DD-PBE0 on HSE06 geometries run on hafnium oxide (space group No. 29), nearest-neighbor La(Hf)–F(O) pair, charge +1, spin 1/2, on the O site with 3 Hf at a mean 2.10 Å, about C1 symmetry, nucleus: Hf with 7 O at 2.02 to 2.26 Å, 2.1 Å from the atom with the most spin (remark: a lower, rearranged state exists; the electron may be partly the host's own) finished: net spin on the atom (in its Voronoi cell) = -0.012 electrons
PBEsol on HSE06 geometries run on 4H-silicon carbide, nearest-neighbor Si(C)–C(Si) pair, 4H polytype, charge +1, spin 1/2, on the hexagonal site of C and the quasi-cubic site of Si, about Cs symmetry, nucleus: Si with 3 C at 1.86 to 1.87 Å and 1 Si at 2.21 Å, 2.21 Å from the atom with the most spin finished: net spin on the atom (in its Voronoi cell) = 0.004 electrons